Simulation summary

tetragonal Pd3Zn2In [#123], -1.2% strain applied along the [100] axis; DFT (r2SCAN); electronic density of states near the Fermi level (within about 0.2 eV) 0.350 states/eV per atom; strain-induced change in total energy 0.025 meV per atom; σ (uniaxial, tension positive) -0.144 GPa
cubic BaSrSnBiO6 [#216]; DFT (r2SCAN); average volume per atom 15.2 Å³ per atom
MnTiCl6 [R-3], +2.25% shear strain between [11-20] and [0001]; DD-RSH-CAM; total magnetic moment per atom 0.62 μB/atom
Ti5Mo3 [P4/mmm]; hybrid DFT (HSE06); calculated bandgap 0.00 eV [measured: Ti0.625Mo0.375 (alloy, bcc, Im-3m): band gap = 0 eV (a metal, no gap)]
monoclinic FeCo3Ru4Ni6 [#6]; SevenNet-l3i5 (machine-learned potential); average volume per atom 11.9 Å³ per atom
tetragonal HgAt2 [#122]; DFT-PBEsol (remark: doubtful); average ε∞ 8.307; orientationally averaged refractive index in the long-wavelength limit 2.882
C2H6Hg [P21/c]; SCAN+rVV10 (remark: doubtful: it includes the strain energy of another functional's geometry); ΔEf -0.05 eV atom⁻¹
monoclinic ordered Zr0.5Ti1.5Pt2InSb [#5]; r2SCAN+rVV10; calculated bandgap 0.99 eV
Tl2MgBr2Cl2 [I4/mmm]; PET-MAD-S 1.6 (machine-learned potential); Hill shear modulus 9.27 GPa; E_VRH 24.77 GPa; elastic stiffness coefficient c11 46.68 GPa; elastic stiffness coefficient c12 17.25 GPa; elastic stiffness coefficient c13 14.28 GPa; elastic stiffness coefficient c33 43.13 GPa
rhombohedral Sc3IrO [#167]; SevenNet-0 (machine-learned potential); Hill shear modulus 58.87 GPa; E_VRH 148.3 GPa; elastic stiffness coefficient c11 154.9 GPa; elastic stiffness coefficient c12 48.27 GPa; elastic stiffness coefficient c13 82.19 GPa; elastic stiffness coefficient c33 219.9 GPa
HfFeAs [P-62m]; PBEsol+DMFT (remark: not the ground state); largest paramagnetic-state d-shell local moment at long times 0.998 μ_B; maximum instantaneous local moment of a d shell 1.927 μ_B; quasiparticle mass enhancement 2.622
orthorhombic ordered Ge0.5Si3.5C [#44], at 6 GPa; DFT (LDA); calculated bandgap 0.00 eV
orthorhombic CuCoF4 [#71]; DFT-PBEsol; density 4.875 g/cc; ⟨dNN⟩ 1.970 Å; a 6.317 Å; cell length b 6.503 Å; unit-cell parameter c 6.584 Å; mean bond length between the Cu site and its 6 nearest neighbours 2.053 Å
tetragonal ordered MgTiIrIn0.5Al0.5 [#115], -0.5% biaxial strain parallel to (001); LAK (remark: doubtful); average electron effective mass 8.79 m0
SiSn [F-43m]; DFT (LDA); average volume per atom 26.4 Å³ per atom
monoclinic MnV2S6 [#12]; HSE06+D3(BJ) (remark: doubtful); calculated bandgap 0.00 eV
BiTe [Fm-3m]; BEEF-vdW; ν_VRH 0.404
orthorhombic Ba4SrPbN2Bi2 [#65]; DFT (r2SCAN); Hill shear modulus 25.93 GPa; E_VRH 64.70 GPa; ν_VRH 0.247; isotropic aggregate VP 3.395 km/s; transverse acoustic velocity vT in polycrystalline form 1.967 km/s
monoclinic Cd3SnTe3S [#8]; hybrid DFT (HSE06); calculated bandgap 1.12 eV
orthorhombic Al2BiSbO8 [#71]; DFT (r2SCAN); density 6.653 g/cc; ⟨dNN⟩ 1.935 Å; a 6.187 Å; cell length b 6.375 Å; unit-cell parameter c 6.488 Å; mean bond length between the Al site and its 6 nearest neighbours 1.931 Å
InGa4Al2Sb7 [R3m], -3% biaxial strain in the (0001) plane; DFT (r2SCAN); strain along the (0001) plane normal 1.521 %
tetragonal RuCu3Ni5 [#119]; DFT-PBEsol; average volume per atom 13.2 Å³ per atom
cubic CaLi2Ga [#225]; PET-OMAD-S (machine-learned potential); average volume per atom 19.2 Å³ per atom
hexachlorobenzene (C6Cl6), -0.5% biaxial strain parallel to (100); r2SCAN+D3(BJ)-ATM; average volume per atom 18.4 Å³ per atom
tetragonal BaSrMnZn2As2O2 [#107]; DFT-PBEsol; total magnetic moment per atom 0.50 μB/atom
trigonal ordered ZrS0.25Se1.5Te0.25 [#156]; r2SCAN+D3(BJ); ΔEf -1.55 eV atom⁻¹
monoclinic Ag2MnGaSe4 [#5]; PBEsol+DMFT; largest paramagnetic-state d-shell local moment at long times 4.138 μ_B; maximum instantaneous local moment of a d shell 4.235 μ_B
CuAl2S3I [Cm]; mBJ; average electron effective mass 0.54 m0
tetragonal ZrTi2Pd5 [#123]; EAM (force field) (remark: doubtful: it relaxed to a cell whose proportions differ from the given one's by over 8%); average volume per atom 17.0 Å³ per atom
hexagonal MnCo3 [#194], +1% biaxial strain parallel to (0001); MEAM (force field); strain-induced change in total energy 2.186 meV per atom; ⟨σ∥⟩ (tension positive) 3.068 GPa
Hg3ZnSe2Te2 [R3m], on the lattice of Cd3ZnSe2Te2; DFT-PBEsol; Hill shear modulus 15.40 GPa; E_VRH 42.07 GPa; elastic stiffness coefficient c11 76.69 GPa; elastic stiffness coefficient c12 41.22 GPa; elastic stiffness coefficient c13 37.49 GPa; elastic stiffness coefficient c33 84.63 GPa
rhombohedral Pt4Cu3 [#146]; DFT-PBEsol; average volume per atom 13.6 Å³ per atom